MoTaN (space group Cm, no. 8)
functional: DFT-HSE06
remark: doubtful: it includes the strain energy of another functional's geometry
formation energy from the elements: -0.50 eV atom⁻¹

In<sub>3</sub>Ir<sub>5</sub> (space group Cmmm, no. 65)
functional: PET-OMAD-S (machine-learned potential)
formation energy from the elements: 0.08 eV atom⁻¹